Calculated properties

We ran HISS on Ti<sub>3</sub>Cr<sub>2</sub> [R-3m] and found that its Voigt–Reuss–Hill shear modulus is 73.45 GPa, its polycrystalline Young's modulus (Hill) is 193.4 GPa, its C<sub>11</sub> is 288.3 GPa, its C<sub>12</sub> is 152.2 GPa, its C<sub>13</sub> is 86.91 GPa and its C<sub>33</sub> is 352.7 GPa.
We ran PET-OMat-S (machine-learned potential) on ordered Cd<sub>0.5</sub>Mg<sub>0.5</sub>Se<sub>0.25</sub>Te<sub>0.75</sub> [P3m1] and found that its Voigt–Reuss–Hill shear modulus is 13.33 GPa, its polycrystalline Young's modulus (Hill) is 35.63 GPa, its C<sub>11</sub> is 55.55 GPa, its C<sub>12</sub> is 30.10 GPa, its C<sub>13</sub> is 23.17 GPa and its C<sub>33</sub> is 62.16 GPa.
When Mg<sub>2</sub>Zn<sub>3</sub>CdSe<sub>2</sub>Te<sub>4</sub> [C2] is calculated with PET-OMat-S (machine-learned potential), the Voigt–Reuss–Hill shear modulus is 17.91 GPa, the polycrystalline Young's modulus (Hill) is 46.96 GPa, the highest phonon frequency at q = 0 for the cell used in the calculation is 272.5 1/cm, the E<sub>mix</sub> (ref. MgZn<sub>2</sub>SeTe<sub>2</sub> and MgCd<sub>2</sub>SeTe<sub>2</sub>, both Imm2) is 4.673 meV/atom, the Poisson's ratio (Voigt–Reuss–Hill average) is 0.311 and the v<sub>L</sub> (polycrystal) is 3.708 km s⁻¹.
We ran PET-OMat-S (machine-learned potential) on In<sub>3</sub>Al<sub>3</sub>P<sub>5</sub>Bi [Cm] and found that its Voigt–Reuss–Hill shear modulus is 30.05 GPa, its polycrystalline Young's modulus (Hill) is 77.21 GPa, its Poisson's ratio (Voigt–Reuss–Hill average) is 0.285, its v<sub>L</sub> (polycrystal) is 4.811 km s⁻¹, its transverse wave speed c<sub>T</sub> in a polycrystalline solid is 2.640 km s⁻¹ and its Debye temperature derived from elastic moduli is 298.4 K.
When Cs<sub>2</sub>VMnF<sub>6</sub> [Fm-3m] is calculated with SevenNet-0 (machine-learned potential), the Voigt–Reuss–Hill shear modulus is 25.97 GPa, the polycrystalline Young's modulus (Hill) is 67.41 GPa, the C<sub>11</sub> is 86.62 GPa, the C<sub>12</sub> is 40.07 GPa, the C<sub>44</sub> is 27.94 GPa and the Poisson's ratio (Voigt–Reuss–Hill average) is 0.298.
When Ba5Sb4O15 [P-3m1] is calculated with PBEsol, the Voigt–Reuss–Hill shear modulus is 57.22 GPa, the polycrystalline Young's modulus (Hill) is 146.7 GPa, the C<sub>11</sub> is 219.1 GPa, the C<sub>12</sub> is 74.49 GPa, the C<sub>13</sub> is 64.13 GPa and the C<sub>33</sub> is 172.4 GPa.
We ran MACE-MPA-0 (machine-learned potential) on Cd3Ga3Sb3Se2S [Cm] and found that its Voigt–Reuss–Hill shear modulus is 19.42 GPa, its polycrystalline Young's modulus (Hill) is 50.89 GPa, its highest phonon frequency at q = 0 for the cell used in the calculation is 256.9 1/cm, its E<sub>mix</sub> (ref. CdGaSbSe and CdGaSbS, both R3m) is -1.558 meV/atom, its Poisson's ratio (Voigt–Reuss–Hill average) is 0.311 and its v<sub>L</sub> (polycrystal) is 3.680 km s⁻¹.
We ran PBEsol on BaAs<sub>2</sub> [C2/c] and found that its Voigt–Reuss–Hill shear modulus is 19.80 GPa, its polycrystalline Young's modulus (Hill) is 52.13 GPa, its Poisson's ratio (Voigt–Reuss–Hill average) is 0.317, its v<sub>L</sub> (polycrystal) is 3.574 km s⁻¹, its transverse wave speed c<sub>T</sub> in a polycrystalline solid is 1.851 km s⁻¹ and its Debye temperature derived from elastic moduli is 204.3 K.
We ran PET-OMat-S (machine-learned potential) on Al3PAsSb [Imm2] and found that its Voigt–Reuss–Hill shear modulus is 35.47 GPa, its polycrystalline Young's modulus (Hill) is 89.79 GPa, its Poisson's ratio (Voigt–Reuss–Hill average) is 0.266, its H<sub>V</sub> (empirical estimate) is 5.356 GPa, its v<sub>L</sub> (polycrystal) is 5.662 km s⁻¹ and its transverse wave speed c<sub>T</sub> in a polycrystalline solid is 3.199 km s⁻¹.
We ran PET-OMAD-S (machine-learned potential) on LaCu<sub>2</sub>GaGe [I4mm] and found that its Voigt–Reuss–Hill shear modulus is 33.48 GPa, its polycrystalline Young's modulus (Hill) is 89.37 GPa, its C<sub>11</sub> is 148.4 GPa, its C<sub>12</sub> is 57.55 GPa, its C<sub>13</sub> is 65.13 GPa and its C<sub>33</sub> is 138.6 GPa.
When ZrAlGe [P-62m] is calculated with PET-OMat-S (machine-learned potential) (remark: doubtful: the cell is unstable against strain in DFT), the Voigt–Reuss–Hill shear modulus is 28.34 GPa, the polycrystalline Young's modulus (Hill) is 78.08 GPa, the C<sub>11</sub> is 134.9 GPa, the C<sub>12</sub> is 102.2 GPa, the C<sub>13</sub> is 75.63 GPa and the C<sub>33</sub> is 182.3 GPa.
When MgLaAg2Cu2 [P-3m1] is calculated with PET-MAD-S 1.6 (machine-learned potential), the Voigt–Reuss–Hill shear modulus is 23.82 GPa, the polycrystalline Young's modulus (Hill) is 64.56 GPa, the C<sub>11</sub> is 120.8 GPa, the C<sub>12</sub> is 77.12 GPa, the C<sub>13</sub> is 44.71 GPa and the C<sub>33</sub> is 103.5 GPa.
When ordered Ba<sub>0.8</sub>Ca<sub>0.2</sub>Te [I4/mmm] is calculated with PET-OMat-S (machine-learned potential), the Voigt–Reuss–Hill shear modulus is 16.86 GPa, the polycrystalline Young's modulus (Hill) is 42.37 GPa, the C<sub>11</sub> is 49.94 GPa, the C<sub>12</sub> is 26.94 GPa, the C<sub>13</sub> is 9.87 GPa and the C<sub>33</sub> is 67.77 GPa.
We ran PET-OMat-S (machine-learned potential) on PdAuCuSn2 [P3m1] and found that its Voigt–Reuss–Hill shear modulus is 17.48 GPa, its polycrystalline Young's modulus (Hill) is 49.19 GPa, its C<sub>11</sub> is 115.9 GPa, its C<sub>12</sub> is 92.16 GPa, its C<sub>13</sub> is 51.60 GPa and its C<sub>33</sub> is 170.5 GPa.
When ordered Cd<sub>0.2</sub>Zn<sub>0.8</sub>S<sub>0.8</sub>Se<sub>0.2</sub> [I-4m2] is calculated with SevenNet-0 (machine-learned potential), the Voigt–Reuss–Hill shear modulus is 24.89 GPa, the polycrystalline Young's modulus (Hill) is 66.16 GPa, the C<sub>11</sub> is 104.2 GPa, the C<sub>12</sub> is 34.54 GPa, the C<sub>13</sub> is 54.38 GPa and the C<sub>33</sub> is 86.79 GPa.
When Ga2I3Br [C2] is calculated with PET-OMat-S+D3(BJ) (machine-learned potential), the Voigt–Reuss–Hill shear modulus is 3.92 GPa, the polycrystalline Young's modulus (Hill) is 10.37 GPa, the highest phonon frequency at q = 0 for the cell used in the calculation is 281.6 1/cm, the E<sub>mix</sub> (ref. GaI<sub>2</sub> and GaBr<sub>2</sub>, both C2/m) is 6.789 meV/atom and the Poisson's ratio (Voigt–Reuss–Hill average) is 0.321.
We ran EAM (force field) on WPt<sub>2</sub>Cu [Pmmm] and found that its Voigt–Reuss–Hill shear modulus is 51.92 GPa, its polycrystalline Young's modulus (Hill) is 143.6 GPa, its Poisson's ratio (Voigt–Reuss–Hill average) is 0.383, its v<sub>L</sub> (polycrystal) is 3.907 km s⁻¹, its transverse wave speed c<sub>T</sub> in a polycrystalline solid is 1.702 km s⁻¹ and its Debye temperature derived from elastic moduli is 233.2 K.
When ordered In<sub>1.5</sub>Al<sub>0.5</sub>O<sub>3</sub> [R-3] is calculated with MACE-MPA-0 (machine-learned potential), the Voigt–Reuss–Hill shear modulus is 68.74 GPa, the polycrystalline Young's modulus (Hill) is 180.0 GPa, the C<sub>11</sub> is 270.5 GPa, the C<sub>12</sub> is 108.9 GPa, the C<sub>13</sub> is 110.6 GPa and the C<sub>33</sub> is 222.6 GPa.
When Mg<sub>2</sub>NiCu [Fm-3m] is calculated with PET-OMat-S (machine-learned potential), the Voigt–Reuss–Hill shear modulus is 33.84 GPa, the polycrystalline Young's modulus (Hill) is 89.02 GPa, the C<sub>11</sub> is 97.70 GPa, the C<sub>12</sub> is 71.65 GPa, the C<sub>44</sub> is 62.73 GPa and the Poisson's ratio (Voigt–Reuss–Hill average) is 0.315.
When V<sub>4</sub>ZnC<sub>2</sub>S [P-6m2] is calculated with SevenNet-0 (machine-learned potential), the Voigt–Reuss–Hill shear modulus is 44.18 GPa, the polycrystalline Young's modulus (Hill) is 120.3 GPa, the C<sub>11</sub> is 191.0 GPa, the C<sub>12</sub> is 122.8 GPa, the C<sub>13</sub> is 112.3 GPa and the C<sub>33</sub> is 233.1 GPa.
When Sr<sub>2</sub>PdGa<sub>3</sub> [P-6m2] is calculated with SevenNet-0 (machine-learned potential), the Voigt–Reuss–Hill shear modulus is 10.41 GPa, the polycrystalline Young's modulus (Hill) is 28.65 GPa, the C<sub>11</sub> is 68.09 GPa, the C<sub>12</sub> is 50.76 GPa, the C<sub>13</sub> is 24.35 GPa and the C<sub>33</sub> is 39.90 GPa.
We ran MACE-MPA-0 (machine-learned potential) on YNiCdSi<sub>2</sub> [I-4m2] and found that its Voigt–Reuss–Hill shear modulus is 53.34 GPa, its polycrystalline Young's modulus (Hill) is 136.4 GPa, its C<sub>11</sub> is 168.1 GPa, its C<sub>12</sub> is 65.54 GPa, its C<sub>13</sub> is 67.53 GPa and its C<sub>33</sub> is 188.2 GPa.
We ran r²SCAN on Sr2CdO3 [Imm2] and found that its Voigt–Reuss–Hill shear modulus is 56.63 GPa, its polycrystalline Young's modulus (Hill) is 142.9 GPa, its Poisson's ratio (Voigt–Reuss–Hill average) is 0.262, its v<sub>L</sub> (polycrystal) is 5.467 km s⁻¹ and its transverse wave speed c<sub>T</sub> in a polycrystalline solid is 3.104 km s⁻¹.
We ran MACE-MPA-0 (machine-learned potential) on MgLaPd<sub>2</sub> [R-3m] and found that its Voigt–Reuss–Hill shear modulus is 27.12 GPa, its polycrystalline Young's modulus (Hill) is 71.96 GPa, its C<sub>11</sub> is 107.1 GPa, its C<sub>12</sub> is 46.76 GPa, its C<sub>13</sub> is 54.73 GPa and its C<sub>33</sub> is 95.88 GPa.